Simulation summary

Cl substituting for Se in orthorhombic Sb2Se3 (Wyckoff position 4c, coordinated by 3 Sb at an average distance of 2.76 Å) was studied in r²SCAN+rVV10 with HSE06 band edges (remark: a lower state may be missing; this method missed its lab check), where its upper limit of the stable charge-state range equals 1 e and its minimum stable charge state equals -1 e.